Calculated properties

## spinel tricobalt tetroxide
GGA-PBE results
density: 6.01 g/cm³
energy above competing phases: -26 meV/atom
cohesive energy: 4.96 eV/atom
measured: density = 6.07 g/cm³ (288 to 298 K), cohesive energy = 3162 kJ/mol (298 K)

## Sr2Rh5B4 in Fmmm
GGA-PBE results
density: 7.64 g/cm³
energy above competing phases: -1 meV/atom
cohesive energy: 5.73 eV/atom
states at Fermi level: 0.44 per eV per atom

## FeRbSe<sub>2</sub> in I-4m2, No. 119
r²SCAN results
density: 4.54 g/cm³
energy above competing phases: 101 meV/atom
cohesive energy: 3.47 eV/atom

## europium orthoniobate (EuNbO<sub>4</sub>) in P2/c, No. 13
r²SCAN results
density: 7.06 g/cm³
energy above competing phases: 120 meV/atom
cohesive energy: 6.37 eV/atom